Within r²SCAN, a Ga atom (bonded to 4 O; 3.09 Å from the defect) at an O vacancy (charge +2; the missing O was bonded to 2 In and 2 Zn; nearest metals Zn at 2.2 Å, Zn at 2.7 Å, In at 2.9 Å, Ga at 3.1 Å and Ga at 3.1 Å) in amorphous 3:1:1 indium-gallium-zinc oxide (remark: such values missed their lab check; a learned potential made the glass) is found to have a quadrupole coupling C_Q of ⁷¹Ga of 7.3 MHz and a field-gradient asymmetry η of 0.43.